DFT results

Q: What does MACE-MPA-0 (machine-learned potential) give for trigonal Al₂SrGe₂O₈ in P-3?
A: The Voigt–Reuss–Hill shear modulus is 34.25 GPa, the VRH Young's modulus is 89.95 GPa, the C11 is 145.4 GPa, the C12 is 68.93 GPa, the C13 is 45.24 GPa and the C33 is 120.8 GPa.

Task: estimate the HSE06 result for a (110) slab of tetragonal Au₃Ni in P4/mmm (4.1 Å slab).
Answer: electronic density of states near the Fermi level (within about 0.2 eV) 0.299 states/eV per atom, near-E_F spin polarization 1.01 % and largest local spin magnetic moment μ_spin 0.981 μB

Q: What does r2SCAN give for a (101) slab of tetragonal SnV₂ in I4/mmm (9.1 Å slab) (remark: doubtful)?
A: The mean nearest-neighbor separation is 2.627 Å, the slab thickness d between the centres of the outermost atoms is 7.934 Å and the shortest nearest-neighbor distance is 2.544 Å.

Q: What does PET-OMat-S (machine-learned potential) give for monoclinic SnGa₂Ba₂GeSb₆ in Pm?
A: The polycrystalline shear wave velocity is 1.486 km/s and the Debye temperature from elastic constants is 154.4 K.

Task: estimate the PBEsol result for triclinic La₃Sr₃Na₃OF₁₇ in P1.
Answer: largest local spin magnetic moment μ_spin 0.869 μB

Task: estimate the HISS result for a (110) slab of tetragonal SnPb₃Se₄ in P4/mmm (15.1 Å slab).
Answer: computed minimum direct energy gap 0.829 eV

Q: What does r2SCAN give for Au substituting for Hg in AgHg2AlTe4 in I-42m (1 in 8)?
A: The a is 6.457 Å, the unit cell dimension c is 12.54 Å, the avg. dopant–NN distance (4 neighbors) is 2.732 Å and the change in average atomic volume is -1.159 %.

Task: estimate the HISS+SOC result for the (110) surface of RuSbAs in P21/c (12.4 Å film) (remark: doubtful).
Answer: electron affinity (EA) 4.63 eV